Computed values

one Y atom on unsupported monolayer 1H-MoS2 with a 21.8° tilt boundary of pentagon-heptagon pairs, S-S bonded was studied in RPBE on r2SCAN+rVV10 geometries (remark: the same calculation in r2SCAN+rVV10 missed its lab check), where its maximum binding energy over all sites, relative to the free atom (positive = bound) equals 4.85 eV, its energy of the transition state for crossing the sheet, with the free atom as zero equals -3.66 eV, its energy change from an adatom on the pristine sheet to the most stable site equals -3.05 eV and its energy at the top of the pass-through path measured from the adatom state on the pristine monolayer equals -1.87 eV.

Within scalar-relativistic MP2, a two-atom system of uncharged Sr and Nb in free space (ΔE = E_pair − ΣE_atom, lowest electronic state identified) (remark: not checked against measurements) is found to have an E_int at R = 0.9 Å of 312.9 eV, an E_int at R = 1 Å of 201.8 eV, an E_int at R = 1.1 Å of 131.7 eV, an E_int at R = 1.2 Å of 86.27 eV, an E_int at R = 1.3 Å of 56.69 eV and an E_int at R = 1.4 Å of 37.28 eV.

Within scalar-relativistic MP2, an isolated pair of neutral He and As atoms (lowest electronic state found, relative to the separate atoms) (remark: not checked against measurements) is found to have an E_int at R = 0.7 Å of 56.90 eV, an E_int at R = 0.8 Å of 34.51 eV, an E_int at R = 0.9 Å of 21.36 eV, an E_int at R = 1 Å of 13.63 eV, an E_int at R = 1.1 Å of 9.056 eV and an E_int at R = 1.2 Å of 6.338 eV.

The reaction RuO4 → RuO3* + O* at a full inhibitor layer of 2,2,6,6-tetramethyl-3,5-heptanedione (enol) (bound by Hthd → C11H19O2* + ½ H2; 1.9 per nm²) on clean (0001) surface of ruthenium (10 Pa gas pressure, 1.57 nm² cell) was studied in transition-state theory on r2SCAN+rVV10 (remark: not checked against measurements; from a constrained structure, not a true saddle; the inhibitors move aside, over an unknown barrier; the top may be a constrained point on the way into the layer; with estimated vibrations), where its log10 of the reactive uptake coefficient at 250 °C equals 0.0.

a wurtzite GaN (10-10) slab model (space group P63mc, 6 cation layers, no substrate) (under +2% biaxial strain, clean surfaces) was studied in one-shot HSE06 on r2SCAN+rVV10 orbitals and geometries (remark: not checked against measurements; the k-mesh can miss a band edge), where its E_vac − E_CBM(bulk) averaged over both faces equals 3.69 eV.

Within DFT (r2SCAN), missing O atom with H added, near the boundary of amorphous SiO2 on amorphous InGaZnO4 (in the amorphous InGaZnO4, 0.7 Å away from interface 2) (remark: one site in one model; the passivant doesn't stay bonded at the defect; its depth differs with its charge; this method missed its lab check) is found to have a r(O-H) at charge +3 of 0.977 angstrom, a harmonic ν(O-H) at charge state +3 of 3492 1/cm, an anharmonic O–H stretch-mode frequency at charge state +3 of 3246 1/cm, a harmonic O–deuterium stretch wavenumber, q = +3 of 2542 1/cm and an anharmonic O-D stretching frequency, charge state +3 of 2412 1/cm.

A surface O atom (bonded to Si, and to Hf of the adsorbate; 0.2 Å below the adsorbate-free surface's top heavy atom) beside the adsorbed product of the step O-H* + HfCp2Cl2 → O-Hf(C5H5)2Cl* + HCl on OH-terminated α-cristobalite SiO2(101) bearing 4.9 single Si–OH groups per square nanometer (adsorption density 0.61 nm⁻²) was studied in PBEsol ΔSCF on r2SCAN+rVV10 geometries (remark: its lab check passed, but had no case like this; the product may have lower forms), where its oxygen 1s ionisation energy referred to the adsorbate-free surface's vacuum level after calibration against a single measured line equals 536.78 eV and its O 1s core-level shift with respect to the substrate line equals -1.16 eV.

Within PBEsol ΔSCF on r2SCAN+rVV10 geometries, an O atom (bonded to 3 Ir of the surface) of adsorbed atomic O on pristine iridium (111) substrate (adsorption density 0.98 nm⁻²) (remark: not checked against measurements) is found to have a work-function-corrected O 1s binding energy shift vs. O with 2 bonded H neighbours in H2O vapour (Φ of the adsorbate-free surface added) of -3.73 eV.

Within r2SCAN+rVV10//rev-vdW-DF2, the reaction CH3C(O)CHCCH2* → CH3C(CH)O* + CH2C* on Si-terminated NiSi2(111) (remark: not checked against measurements) is found to have a ΔE_rxn (species adsorbed separately) of 0.77 eV.

The reaction N-H* + HfCp(NMe2)3 → N-Hf(C5H5)(NMe2)2* + HNMe2 (HfCp(NMe2)3 = (cyclopentadienyl)tris(dimethylamido)hafnium) at a full inhibitor layer of acetylacetone (enol) (bound by Hacac + NH2* → C5H7O2* + NH3; 3.4 per nm²) on amorphous Si3N4 with 4.3 NH2 and 4.3 NH per nm² (1.16 nm² cell, gas at 10 Pa) was studied in transition-state theory on r2SCAN+rVV10 (remark: not checked against measurements; from a constrained structure, not a true saddle; its edge-sharing tetrahedra may be unusually reactive; one patch of a glass that a learned potential made; the final products' energy is unknown; the slab has a lower form; with estimated vibrations), where its log10 of the net rate per site in s⁻¹ at 150 °C, ignoring competing reactions equals -89.4, its log10 of the net rate per site in s⁻¹ at 250 °C, ignoring competing reactions equals -73.1 and its log10 of the net rate per site in s⁻¹ at 350 °C, ignoring competing reactions equals -62.1.

Within transition-state theory on r2SCAN+rVV10, a single N adatom on Mo(110) (remark: this method missed its lab check on barriers) is found to have a single-path hopping rate in the most favourable direction at 25 °C of 0.22 s⁻¹, a single-path hopping rate in the most favourable direction at 100 °C of 110 s⁻¹, a single-path hopping rate in the most favourable direction at 250 °C of 140000 s⁻¹ and a single-path hopping rate in the most favourable direction at 400 °C of 7e+06 s⁻¹.

the gas-phase dissociation As(SiH3)2⁺ (rearranged) → As(SiH3)⁺ (rearranged) + SiH3 was studied in ωB97M-V//ωB97X-D3(BJ) (remark: not checked against measurements), where its dissociation energy D_0 equals 3.02 eV.